DFT results

According to r2SCAN+rVV10, the etch step H2O2(g) → H2O (near the surface, with no covalent bond to it) + O (on the site's own Si and its neighbour Si), with the surface's Si-Si parted (the first reaction of H2O2 near the Si-O back bond of (*O)(*Si)(*SiH)SiH; O inserted in one of its back bonds) on H-Si(100) surface (2×1, 1 H on each dimer atom) (cell area 1.18 nm²) (remark: this method missed its lab check on barriers; another bond may react more easily) has a forward barrier from the adsorbed state of 0.52 eV, a saddle-point energy relative to the separated-reactant asymptote of 0.14 eV, an activation energy of the reverse reaction of 5.96 eV and an effective activation energy Ea,eff (greatest rise from any state to any later state) of 0.52 eV.
According to r2SCAN+rVV10, the reaction O-H* + SiMe3(NEt2) → O-SiMe2(NEt2)* + CH4 (first ligand exchange) on SiO2(101) surface (α-cristobalite) bearing 4.9 OH/nm² as single silanols (1.63 nm² supercell) (remark: this method missed its lab check on barriers) has an Ea (relative to the adsorbed state) of 1.93 eV, a ΔETS with reactants at infinite separation as reference of 0.96 eV, a reverse activation barrier measured from the adsorbed final state of 3.03 eV and an overall activation energy, largest rise from any state to a later one, with desorption included of 1.93 eV.